{"compound": "Ba-Cu-Al compound BaCu₃Al₂", "space_group": "#65", "system": "(130)-oriented surface", "method": "r²SCAN", "remark": "perhaps lowered by a distortion", "E_surf [J/m^2]": 0.77}
{"compound": "indium tin niobium sulfide (InSnNb₂S₄)", "space_group": "#166", "system": "(0001)-oriented surface", "method": "r2SCAN+rVV10", "E_surf [J/m^2]": 0.22}
{"compound": "(011̄4)-oriented KIrSeS surface", "space_group": "#164", "method": "r²SCAN", "E_surf [J/m^2]": 0.60}
{"compound": "KHf2S4", "space_group": "P21/m", "system": "(201) surface", "method": "r²SCAN", "E_surf [J/m^2]": 0.42}
{"compound": "rubidium cadmium aluminum telluride (RbCd₂AlTe₄)", "space_group": "#121", "system": "(001)-oriented surface", "method": "r2SCAN+rVV10", "E_surf [J/m^2]": 0.31}
{"compound": "LaIr2Ge2", "space_group": "P4/nmm", "system": "(102) surface", "method": "r²SCAN", "E_surf [J/m^2]": 1.44}
{"compound": "(111)-oriented HfAs₂O₅ surface", "space_group": "#60", "method": "r²SCAN", "E_surf [J/m^2]": 0.44}
{"compound": "SnGe2F8", "space_group": "P21/c", "system": "(101) surface", "method": "r2SCAN+rVV10", "E_surf [J/m^2]": 0.18}